First-principles data

[ωB97X-D3(BJ)] gaseous CoEt(CO)3, name: tricarbonyl(ethyl)cobalt: shortest Co–C bond length (central atom to ligand) = 1.786 Å, longest Co–C distance from the central atom to a ligand = 1.953 Å, smallest angle between two Co–C bonds at the same Co atom = 90 °, maximum C–Co–C valence angle = 164 °
[ωB97X-D3(BJ)] gaseous Co(CO)2(NO)(NH3)⁺, doublet, cation of: amminedicarbonyl(nitrosyl)cobalt: shortest Co–C bond length (central atom to ligand) = 1.937 Å, longest Co–C distance from the central atom to a ligand = 1.965 Å, shortest Co–N bond length (central atom to ligand) = 1.822 Å, longest Co–N distance from the central atom to a ligand = 2.093 Å, θ_C-Co-C = 98 °, smallest carbon–cobalt–nitrogen angle = 100 °
[ωB97X-D3(BJ)] gaseous Co(CO)2(NO)(CNMe), name: dicarbonyl(methyl isocyanide)(nitrosyl)cobalt: shortest Co–C bond length (central atom to ligand) = 1.839 Å, longest Co–C distance from the central atom to a ligand = 1.913 Å, distance between the central Co atom and a coordinating N atom = 1.689 Å, smallest angle between two Co–C bonds at the same Co atom = 101 °, maximum C–Co–C valence angle = 102 °, smallest carbon–cobalt–nitrogen angle = 115 °
[ωB97X-D3(BJ)] gaseous CoCp(OH2)⁺, quartet, cation of: aqua(cyclopentadienyl)cobalt: shortest Co–C bond length (central atom to ligand) = 2.110 Å, longest Co–C distance from the central atom to a ligand = 2.227 Å, interatomic distance d(Co-O) = 1.993 Å, Cp–Co–O bond angle = 148 °
[ωB97X-D3(BJ)] gaseous CoCp(C2H4)2, name: (cyclopentadienyl)bis(ethylene)cobalt: shortest Co–C bond length (central atom to ligand) = 2.014 Å, longest Co–C distance from the central atom to a ligand = 2.110 Å, C2H4-Co-C2H4 angle = 99 degrees, C2H4-Co-Cp angle = 131 degrees
[ωB97X-D3(BJ)] gaseous CoMe(CO)⁻, doublet, anion of: carbonyl(methyl)cobalt: shortest Co–C bond length (central atom to ligand) = 1.701 Å, longest Co–C distance from the central atom to a ligand = 2.019 Å, θ_C-Co-C = 179 °
[PBE0-D3(BJ)] gaseous Co(C2H4)(CO)2(NO): d_min(Co-C), central atom to ligand = 1.785 Å, largest Co-C separation between central Co and a ligand C = 2.136 Å, Co-N bond distance, center to ligand = 1.669 Å, intrinsic atomic orbital (IAO) charge of the central Co atom = 0.75 e, q(Co) of the central atom from Bader analysis = 0.71 e
[ωB97X-D3(BJ)] gaseous Co(allyl), name: (allyl)cobalt: shortest Co–C bond length (central atom to ligand) = 1.959 Å, longest Co–C distance from the central atom to a ligand = 2.094 Å
[ωB97X-D3(BJ)] gaseous CoCp(OH2)⁻, doublet, rearranged, anion of: aqua(cyclopentadienyl)cobalt: shortest Co–C distance = 2.144 Å, interatomic distance d(Co-O) = 1.845 Å
[ωB97X-D3(BJ)] gaseous Co(MeCp)(CO), name: carbonyl(methylcyclopentadienyl)cobalt: shortest Co–C bond length (central atom to ligand) = 1.800 Å, longest Co–C distance from the central atom to a ligand = 2.217 Å, C-Co-MeCp angle = 135 degrees
[ωB97X-D3(BJ)] gaseous CoCp(C2H4)⁺, quartet, cation of: (cyclopentadienyl)(ethylene)cobalt: shortest Co–C bond length (central atom to ligand) = 2.113 Å, longest Co–C distance from the central atom to a ligand = 2.262 Å, C2H4-Co-Cp angle = 148 degrees
[PBE0-D3(BJ)] gaseous Co(EtCp)2 (remark: a ground state's spin is unsure): shortest bond length from the central Co to a ligand C atom = 2.071 Å, r_max(Co–C) between the central atom and its ligands = 2.134 Å, intrinsic atomic orbital charge of the central Co atom = 0.92 e, q(Co) from Bader analysis, central atom = 0.74 e